| Formula | Symmetry | System | Theory | Shortest sulfur-tungsten distance [Å] | Distance from S to the nearest ideal W lattice site [Å] |
|---|---|---|---|---|---|
| W | Pm-3n | $\mathrm{S_{i}}$, lowest-energy site, S coordinated by 5 W | r²SCAN | 2.21 | 1.79 |